Bi4SeS2 (space group R-3m) was studied in r2SCAN+rVV10, where its interband part of Im ε(ω) at a photon energy of 3 eV equals 26 and its interband part of Im ε(ω) at a photon energy of 5 eV equals 5.5.
Within r2SCAN, Al3ZnMg3Ge2 (space group P-62m) is found to have an interband part of Im ε(ω) at a photon energy of 0.5 eV of 88, an interband part of Im ε(ω) at a photon energy of 0.75 eV of 25, an interband part of Im ε(ω) at a photon energy of 1 eV of 12, an interband part of Im ε(ω) at a photon energy of 1.25 eV of 29, an interband part of Im ε(ω) at a photon energy of 1.5 eV of 40 and an interband part of Im ε(ω) at a photon energy of 2 eV of 41.
Within r2SCAN, Au2MgCa3 (space group Immm) is found to have an interband part of Im ε(ω) at a photon energy of 0.5 eV of 68, an interband part of Im ε(ω) at a photon energy of 0.75 eV of 50, an interband part of Im ε(ω) at a photon energy of 1 eV of 43, an interband part of Im ε(ω) at a photon energy of 1.25 eV of 23, an interband part of Im ε(ω) at a photon energy of 1.5 eV of 15 and an interband part of Im ε(ω) at a photon energy of 2 eV of 12.
Ru2CaB6 (space group Immm) was studied in r2SCAN, where its interband part of Im ε(ω) at a photon energy of 0.5 eV equals 46, its interband part of Im ε(ω) at a photon energy of 0.75 eV equals 44, its interband part of Im ε(ω) at a photon energy of 1 eV equals 41, its interband part of Im ε(ω) at a photon energy of 1.25 eV equals 29, its interband part of Im ε(ω) at a photon energy of 1.5 eV equals 22 and its interband part of Im ε(ω) at a photon energy of 2 eV equals 19.
Within r2SCAN, In4Ag3Ba2Ge (space group P-4m2) is found to have an interband part of Im ε(ω) at a photon energy of 0.5 eV of 88, an interband part of Im ε(ω) at a photon energy of 0.75 eV of 58, an interband part of Im ε(ω) at a photon energy of 1 eV of 28, an interband part of Im ε(ω) at a photon energy of 1.25 eV of 24, an interband part of Im ε(ω) at a photon energy of 1.5 eV of 19 and an interband part of Im ε(ω) at a photon energy of 2 eV of 13.
Within r2SCAN, Ni2CaAs2 (space group I4/mmm) is found to have an interband part of Im ε(ω) at a photon energy of 3 eV of 7.1 and an interband part of Im ε(ω) at a photon energy of 5 eV of 6.9.
Within r2SCAN, Al10Ru2Yb (space group Cmcm) is found to have an interband part of Im ε(ω) at a photon energy of 3 eV of 20 and an interband part of Im ε(ω) at a photon energy of 5 eV of 11.
PtPdSb2 (space group P-3m1) was studied in r2SCAN, where its interband part of Im ε(ω) at a photon energy of 0.5 eV equals 50, its interband part of Im ε(ω) at a photon energy of 0.75 eV equals 43, its interband part of Im ε(ω) at a photon energy of 1 eV equals 40, its interband part of Im ε(ω) at a photon energy of 1.25 eV equals 32, its interband part of Im ε(ω) at a photon energy of 1.5 eV equals 28 and its interband part of Im ε(ω) at a photon energy of 2 eV equals 17.
Within r2SCAN, PdIrSc2 (space group P4/mmm) is found to have an interband part of Im ε(ω) at a photon energy of 0.5 eV of 65, an interband part of Im ε(ω) at a photon energy of 0.75 eV of 33, an interband part of Im ε(ω) at a photon energy of 1 eV of 25, an interband part of Im ε(ω) at a photon energy of 1.25 eV of 22, an interband part of Im ε(ω) at a photon energy of 1.5 eV of 14 and an interband part of Im ε(ω) at a photon energy of 2 eV of 12.
Within r2SCAN, BaCa2YAu4 (space group R-3m) is found to have an interband part of Im ε(ω) at a photon energy of 3 eV of 8.1 and an interband part of Im ε(ω) at a photon energy of 5 eV of 6.0.
PtNb2S5 (space group C2/m) was studied in r2SCAN, where its interband part of Im ε(ω) at a photon energy of 0.5 eV equals 31, its interband part of Im ε(ω) at a photon energy of 0.75 eV equals 23, its interband part of Im ε(ω) at a photon energy of 1 eV equals 12, its interband part of Im ε(ω) at a photon energy of 1.25 eV equals 10, its interband part of Im ε(ω) at a photon energy of 1.5 eV equals 6.5 and its interband part of Im ε(ω) at a photon energy of 2 eV equals 6.0.
TiInSe2 (space group P-6m2) was studied in r2SCAN, where its interband part of Im ε(ω) at a photon energy of 3 eV equals 6.5 and its interband part of Im ε(ω) at a photon energy of 5 eV equals 10.
PdRuLa2C (space group P4/mmm) was studied in r2SCAN, where its interband part of Im ε(ω) at a photon energy of 0.5 eV equals 34, its interband part of Im ε(ω) at a photon energy of 0.75 eV equals 25, its interband part of Im ε(ω) at a photon energy of 1 eV equals 21, its interband part of Im ε(ω) at a photon energy of 1.25 eV equals 19, its interband part of Im ε(ω) at a photon energy of 1.5 eV equals 16 and its interband part of Im ε(ω) at a photon energy of 2 eV equals 16.
Sc3Ni2PdSn3 (space group P-62m) was studied in r2SCAN, where its interband part of Im ε(ω) at a photon energy of 0.5 eV equals 1.6, its interband part of Im ε(ω) at a photon energy of 0.75 eV equals 12, its interband part of Im ε(ω) at a photon energy of 1 eV equals 41, its interband part of Im ε(ω) at a photon energy of 1.25 eV equals 27, its interband part of Im ε(ω) at a photon energy of 1.5 eV equals 23 and its interband part of Im ε(ω) at a photon energy of 2 eV equals 25.
Within r2SCAN+rVV10, La6Ir2TeSe3 (space group C2/m) is found to have an interband part of Im ε(ω) at a photon energy of 0.5 eV of 36, an interband part of Im ε(ω) at a photon energy of 0.75 eV of 27, an interband part of Im ε(ω) at a photon energy of 1 eV of 13, an interband part of Im ε(ω) at a photon energy of 1.25 eV of 7.5, an interband part of Im ε(ω) at a photon energy of 1.5 eV of 4.9 and an interband part of Im ε(ω) at a photon energy of 2 eV of 3.1.
Within r2SCAN, ZnFeMn2 (space group P4mm) is found to have an interband part of Im ε(ω) at a photon energy of 0.5 eV of 109, an interband part of Im ε(ω) at a photon energy of 0.75 eV of 60, an interband part of Im ε(ω) at a photon energy of 1 eV of 51, an interband part of Im ε(ω) at a photon energy of 1.25 eV of 40, an interband part of Im ε(ω) at a photon energy of 1.5 eV of 30 and an interband part of Im ε(ω) at a photon energy of 2 eV of 16.
Au4Ag4Ba3 (space group Immm) was studied in r2SCAN, where its interband part of Im ε(ω) at a photon energy of 0.5 eV equals 42, its interband part of Im ε(ω) at a photon energy of 0.75 eV equals 44, its interband part of Im ε(ω) at a photon energy of 1 eV equals 33, its interband part of Im ε(ω) at a photon energy of 1.25 eV equals 20, its interband part of Im ε(ω) at a photon energy of 1.5 eV equals 17 and its interband part of Im ε(ω) at a photon energy of 2 eV equals 8.6.
Within r2SCAN, Cu4Se3 (space group Fd-3m) is found to have an interband part of Im ε(ω) at a photon energy of 0.5 eV of 56, an interband part of Im ε(ω) at a photon energy of 0.75 eV of 57, an interband part of Im ε(ω) at a photon energy of 1 eV of 33, an interband part of Im ε(ω) at a photon energy of 1.25 eV of 10, an interband part of Im ε(ω) at a photon energy of 1.5 eV of 1.4 and an interband part of Im ε(ω) at a photon energy of 2 eV of 0.93.
Sn2La5OSe (space group P4/mmm) was studied in r2SCAN+rVV10, where its interband part of Im ε(ω) at a photon energy of 3 eV equals 9.2 and its interband part of Im ε(ω) at a photon energy of 5 eV equals 8.9.
Sn2Pt2Mg (space group Pmmn) was studied in r2SCAN, where its interband part of Im ε(ω) at a photon energy of 0.5 eV equals 39, its interband part of Im ε(ω) at a photon energy of 0.75 eV equals 30, its interband part of Im ε(ω) at a photon energy of 1 eV equals 30, its interband part of Im ε(ω) at a photon energy of 1.25 eV equals 26, its interband part of Im ε(ω) at a photon energy of 1.5 eV equals 25 and its interband part of Im ε(ω) at a photon energy of 2 eV equals 18.
Within r2SCAN, BaRh2Ga5 (space group Immm) is found to have an interband part of Im ε(ω) at a photon energy of 0.5 eV of 60, an interband part of Im ε(ω) at a photon energy of 0.75 eV of 39, an interband part of Im ε(ω) at a photon energy of 1 eV of 33, an interband part of Im ε(ω) at a photon energy of 1.25 eV of 26, an interband part of Im ε(ω) at a photon energy of 1.5 eV of 24 and an interband part of Im ε(ω) at a photon energy of 2 eV of 14.
Co2ZrHf3 (space group Pmc21) was studied in r2SCAN, where its interband part of Im ε(ω) at a photon energy of 3 eV equals 20 and its interband part of Im ε(ω) at a photon energy of 5 eV equals 10.
Ga4Ag8Ca (space group I4/mmm) was studied in r2SCAN, where its interband part of Im ε(ω) at a photon energy of 0.5 eV equals 108, its interband part of Im ε(ω) at a photon energy of 0.75 eV equals 54, its interband part of Im ε(ω) at a photon energy of 1 eV equals 41, its interband part of Im ε(ω) at a photon energy of 1.25 eV equals 37, its interband part of Im ε(ω) at a photon energy of 1.5 eV equals 29 and its interband part of Im ε(ω) at a photon energy of 2 eV equals 21.
Within r2SCAN, Co5V3 (space group Cmmm) is found to have an interband part of Im ε(ω) at a photon energy of 0.5 eV of 48, an interband part of Im ε(ω) at a photon energy of 0.75 eV of 42, an interband part of Im ε(ω) at a photon energy of 1 eV of 41, an interband part of Im ε(ω) at a photon energy of 1.25 eV of 36, an interband part of Im ε(ω) at a photon energy of 1.5 eV of 40 and an interband part of Im ε(ω) at a photon energy of 2 eV of 37.
Within r2SCAN, TiZrC (space group C2/m) is found to have an interband part of Im ε(ω) at a photon energy of 0.5 eV of 45, an interband part of Im ε(ω) at a photon energy of 0.75 eV of 36, an interband part of Im ε(ω) at a photon energy of 1 eV of 26, an interband part of Im ε(ω) at a photon energy of 1.25 eV of 26, an interband part of Im ε(ω) at a photon energy of 1.5 eV of 22 and an interband part of Im ε(ω) at a photon energy of 2 eV of 13.
Within r2SCAN, SnAuPdMg (space group F-43m) is found to have an interband part of Im ε(ω) at a photon energy of 0.5 eV of 34, an interband part of Im ε(ω) at a photon energy of 0.75 eV of 46, an interband part of Im ε(ω) at a photon energy of 1 eV of 18, an interband part of Im ε(ω) at a photon energy of 1.25 eV of 8.0, an interband part of Im ε(ω) at a photon energy of 1.5 eV of 13 and an interband part of Im ε(ω) at a photon energy of 2 eV of 25.
Within r2SCAN, AlAg6 (space group C2/m) is found to have an interband part of Im ε(ω) at a photon energy of 0.5 eV of 89, an interband part of Im ε(ω) at a photon energy of 0.75 eV of 31, an interband part of Im ε(ω) at a photon energy of 1 eV of 18, an interband part of Im ε(ω) at a photon energy of 1.25 eV of 9.0, an interband part of Im ε(ω) at a photon energy of 1.5 eV of 5.5 and an interband part of Im ε(ω) at a photon energy of 2 eV of 2.6.
Within r2SCAN, Pd2Hf3N (space group Cmmm) is found to have an interband part of Im ε(ω) at a photon energy of 0.5 eV of 51, an interband part of Im ε(ω) at a photon energy of 0.75 eV of 35, an interband part of Im ε(ω) at a photon energy of 1 eV of 26, an interband part of Im ε(ω) at a photon energy of 1.25 eV of 22, an interband part of Im ε(ω) at a photon energy of 1.5 eV of 22 and an interband part of Im ε(ω) at a photon energy of 2 eV of 23.
Rh3TiGe2 (space group P63/mmc) was studied in r2SCAN, where its interband part of Im ε(ω) at a photon energy of 0.5 eV equals 23, its interband part of Im ε(ω) at a photon energy of 0.75 eV equals 25, its interband part of Im ε(ω) at a photon energy of 1 eV equals 29, its interband part of Im ε(ω) at a photon energy of 1.25 eV equals 25, its interband part of Im ε(ω) at a photon energy of 1.5 eV equals 21 and its interband part of Im ε(ω) at a photon energy of 2 eV equals 27.
Mg3Si2 (space group P43212) was studied in r2SCAN, where its interband part of Im ε(ω) at a photon energy of 0.5 eV equals 33, its interband part of Im ε(ω) at a photon energy of 0.75 eV equals 50, its interband part of Im ε(ω) at a photon energy of 1 eV equals 55, its interband part of Im ε(ω) at a photon energy of 1.25 eV equals 53, its interband part of Im ε(ω) at a photon energy of 1.5 eV equals 39 and its interband part of Im ε(ω) at a photon energy of 2 eV equals 33.
InCa2Si (space group P21/m) was studied in r2SCAN, where its interband part of Im ε(ω) at a photon energy of 3 eV equals 13 and its interband part of Im ε(ω) at a photon energy of 5 eV equals 6.1.
Within r2SCAN, CaCuP (space group I41md) is found to have an interband part of Im ε(ω) at a photon energy of 3 eV of 12 and an interband part of Im ε(ω) at a photon energy of 5 eV of 7.3.